DFT results

reaction Rh(acac)3(g) + 9 O2(g) → Rh(s) + 9 CO2(g) + 6 CO(g) + 21/2 H2(g), acac: acetylacetonate by optB88-vdW//rev-vdW-DF2 (remark: this method missed its lab check, putting depositions too far uphill) → electronic reaction energy -26.42 eV, reaction free energy with each gas at 1 bar (200 °C) -38.53 eV, reaction free energy with each gas at 1 bar (300 °C) -40.58 eV, reaction free energy with each gas at 1 bar (400 °C) -42.66 eV
reaction Ru(PhEt)(chd)(g) → Ru(s) + cyclo[C(CHCH2)CHCHCHCHCH](g) + C6H6(g) + 2 H2(g), PhEt: ethylbenzene, chd: 1,3-cyclohexadiene by r2SCAN+rVV10//rev-vdW-DF2 (remark: this method missed its lab check, putting depositions too far uphill) → electronic reaction energy 0.73 eV, reaction free energy with each gas at 1 bar (200 °C) -1.82 eV, reaction free energy with each gas at 1 bar (300 °C) -2.26 eV, reaction free energy with each gas at 1 bar (400 °C) -2.69 eV
net reaction Mo(PF3)6(gas) + 6 (CH3)2NNH2(gas) → Mo(solid) + 12 HCN(gas) + 6 PH3(gas) + 18 HF(gas) by optB88-vdW//rev-vdW-DF2 (remark: this method missed its lab check, putting depositions too far uphill) → electronic reaction energy 29.30 eV, reaction free energy with each gas at 1 bar (200 °C) 4.54 eV, reaction free energy with each gas at 1 bar (300 °C) 0.10 eV, reaction free energy with each gas at 1 bar (400 °C) -4.34 eV
the reaction Ir(EtCp)(cod)(g) + 67/4 O2(g) → Ir(s) + 15 CO2(g) + 7 H2(g) + 7/2 H2O(g), cod: 1,5-cyclooctadiene by RPBE//rev-vdW-DF2 (remark: this method missed its lab check, putting depositions too far uphill) → electronic reaction energy -66.48 eV, reaction free energy with each gas at 1 bar (200 °C) -71.87 eV, reaction free energy with each gas at 1 bar (300 °C) -72.81 eV, reaction free energy with each gas at 1 bar (400 °C) -73.78 eV